Compound	Space group	Case	Functional	Remark	Result
super-Cmcm indium antimonide	-	Bi atom occupying an In lattice site (Bi$_{\mathrm{In}}$) (site 2 of 2), 1/12 substitution	GGA-PBEsol	doubtful: the cells may differ in a second way, such as a distortion that only some of them made, so their differences needn't come from the stated change	mean distance from the doped site to its 8 nearest neighbours 3.342 Å
cubic SrCa$_3$Mg	Pm-3m	In atom occupying a Mg lattice site (In$_{\mathrm{Mg}}$), 1/6 substitution	r²SCAN	-	mean distance from the doped site to its 8 nearest neighbours 3.437 Å; change in volume per atom -1.572 %
orthorhombic cadmium titanate	Pmc2$_1$	Al atom occupying a Cd lattice site (Al$_{\mathrm{Cd}}$) (site 1 of 2), 1/8 substitution	r²SCAN	-	mean distance from the doped site to its 8 nearest neighbours 2.351 Å; change in volume per atom -1.429 %
tetragonal SrHfO3	I4/mcm	K substituting for Sr, 1 in 6	r²SCAN	doubtful: the cell, or its vacuum, may be too small for this result	mean distance from the doped site to its 8 nearest neighbours 2.847 Å